DFT results

According to r2SCAN, intermetallic Ag₂ZnSn (space group P4/mmm) (remark: elastically unstable) has a ρ of 8.79 g/cm³. According to r2SCAN, nickel tin arsenide (Ni₇SnAs₂) (space group I4/mmm) has a ρ of 8.71 g/cm³.